First-principles data

θ-alumina, Hf–vacancy defect pair (Hf_Al–V_O) | HSE06 | binding energy E_b (positive = bound) for E_F = E_v + E_g/2 -0.04 eV | binding energy E_b (positive = bound) for n-type limit, E_F = E_c 1.26 eV | binding energy E_b (positive = bound) for neutral pair from neutral constituents 1.15 eV
Rb5UO6 in C2/m | r2SCAN | U–O nearest-neighbor distance 2.06 Å | Rb–O nearest-neighbor distance 2.78 Å
K4AuOBr in Cmcm, gold-197 Mössbauer spectra | r2SCAN+rVV10 | gold quadrupole splitting Δ -0.04 mm/s | gold electric field gradient (V_zz) -0.38 ×10²¹ V/m² | EFG asymmetry (Au) 0.26
Ca8MgAu2 in C2/m, gold-197 Mössbauer spectra | r2SCAN | gold quadrupole splitting Δ -0.53 mm/s | gold electric field gradient (V_zz) -4.92 ×10²¹ V/m² | EFG asymmetry (Au) 0.27